Formula  Case  Functional  Remark  Principal ¹¹⁹Sn hyperfine coupling constant of smallest magnitude [MHz]  A(¹¹⁹Sn) principal value (middle in magnitude) [MHz]  Principal ¹¹⁹Sn hyperfine coupling constant of largest magnitude [MHz]
cassiterite (stannic oxide)  W replacing Sn, charge +1, spin 1/2, about D2h symmetry, nucleus: Sn with 6 O at 2.05 to 2.10 Å, 3.22 Å from the atom with the most spin, mean of 2 alike  HSE06 hybrid DFT  sensitive to the k-mesh; the isotropic part lacks core polarization  -1216  -1223  -1271